DFT results

[DFT-r2SCAN] Hf4CN3 [Pm-3m], Ta substituting for Hf (next to 2 C and 4 N), 1 in 16: unit-cell edge length a = 4.533 angstrom, mean distance between the dopant and its 6 nearest neighbours = 2.269 angstrom, volumetric strain based on volume per atom = -0.584 %
[optB86b-vdW] Cd2Bi2O4BrCl [Pm]: cell volume per atom = 19.7 Å^3/atom
[DFT-PBE] Na2TaNbO6 [C2]: calculated density = 4.937 g/cc, mean nearest-neighbour (NN) spacing = 2.052 angstrom, unit-cell edge length a = 5.207 angstrom, lattice parameter b = 9.726 angstrom, unit-cell parameter c = 5.638 angstrom, angle between the a and c axes of the conventional cell = 101.6 deg
[SevenNet-l3i5 (machine-learned potential)] Cd3SSeTe [Cm]: lowest optical-branch frequency at the BZ center (negative for an imaginary mode) = 37.63 cm^-1
[PBE+D3(BJ)] Ge2MoCrTe6 [R3], sheet, 2 layers: DOS within ~0.2 eV of E_F = 0.286 states/eV per atom, spin polarization around the Fermi energy = 2.76 %, largest local spin magnetic moment μ_spin = 2.852 μ_B
[HSE03] YSc4N5 [C2/m], Va_Sc^× (site 1 of 2), calculated in a cell of 30 atoms (remark: doubtful: the moment doesn't fit the electron count, so bands are partly filled on this k-mesh): calculated largest energy gap near the Fermi level = 0.895 eV, calculated energy gap between occupied and unoccupied states = 0.000 eV, total spin magnetic moment of the cell = 2.25 μ_B, largest local spin magnetic moment μ_spin = 0.415 μ_B
[DFT-PBEsol] WC-type vanadium carbide, (11-20) surface plane, 8.4 Å slab: net magnetic moment μ = 0.08 Bohr magnetons per atom
[vdW-DF-cx] MnCl2 [Ccce]: largest local spin magnetic moment μ_spin = 4.460 μ_B
[DFT-PBEsol] Li2BiNbO6 [R3]: unit-cell edge length a = 5.220 angstrom, unit-cell parameter c = 14.01 angstrom, calculated density = 6.207 g/cc, mean nearest-neighbour (NN) spacing = 1.969 angstrom, average distance from Bi to its 6 nearest neighbors = 2.111 angstrom
[PBE+SOC] indium arsenide [I-4m2], biaxially strained by -1% in the (001) plane: calculated energy gap between occupied and unoccupied states = 0.000 eV
[PET-OMat-S (machine-learned potential)] In3GaBi4 [I-42m], (001) surface plane, 9.8 Å slab: surface energy σ = 0.13 J m⁻²
[PET-MAD-S 1.6 (machine-learned potential)] Ti2HfCN2 [I4/mmm], (110) surface plane, 8.9 Å slab: surface energy σ = 1.38 J m⁻²
[SevenNet-0 (machine-learned potential)] Cu2InAlO4 [C2/m], (010) surface plane, 6.1 Å slab: surface energy σ = 0.67 J m⁻²
[PBE+D3(BJ)] In3GaSe3S [P3m1], Ge substituting for In (site 1 of 3), under +3% of biaxial strain in the (0001) plane (on the ordered crystal's own axes), 1 in 12: substitution energy = 1.26 eV
[DFT (LDA)] ScInAlGaO6 [R3] (remark: doubtful: it includes the strain energy of another functional's geometry): ScInAl2O6–ScInGa2O6 mixing energy (R3 endmembers as reference) = 1.135 meV per atom
[SevenNet-0 (machine-learned potential)] TaNbN2 [Imm2]: bulk modulus B_0 = 329 GPa
[PET-MAD-S 1.6 (machine-learned potential)] Sn2GeSi [P-4m2], neutral Si vacancy, 32-atom cell, from the pure elements: E_form = 1.52 eV
[DFT-r2SCAN] SrCaSi [Pnma], Ca_Sr^×, calculated in a cell of 24 atoms: mean outward NN displacement Δr around the defect = -0.024 angstrom, largest displacement magnitude among host-lattice atoms = 0.054 angstrom
[BLYP+D3] GaAlSb2 [P3m1], (11-20) surface, 11.0 Å film: valence band maximum below the vacuum level = 4.43 eV
[DFT-PBE] Sn3PtS3Se3Te2 [Pm]: DOS within ~0.4 eV of E_F = 0.177 states/eV per atom
[DFT (LDA)] WSTe [P63mc], 2D form, layer count 2 (remark: doubtful): valence band maximum below the vacuum level = 3.46 eV
[DFT-r2SCAN] Hg2ZnTe3 [Imm2], (010) surface plane, 6.9 Å slab: calculated smallest valence-to-conduction band gap at the same k-point = 1.292 eV
[WC] FeCo2Si6 [P-3m1], (10-10) surface, 13.0 Å film (remark: doubtful: it includes the strain energy of another functional's geometry): surface energy σ = 2.15 J m⁻²
[DFT-PBE] Cs3HBr2 [P-6m2], (11-20) surface plane, 4.9 Å slab: valence band maximum below the vacuum level = 3.88 eV